We ran r²SCAN shifted to the HSE06 gap on Cd₂CsGe₂Rb₃ [#6] and found that its refractive index n for 589 nm light polarised at 21° to the c axis is 2.78, its refractive index at 589 nm in a direction 38° from the a axis is 3.72 and its RI at 589 nm (along b) is 4.27.